DFT results

When As1 Pd1 Y1 (space group P-62m, hexagonal) (compare: mixture) is calculated with LDA against the same mixture, the formation energy with respect to competing phases (LDA) is -37 meV per atom.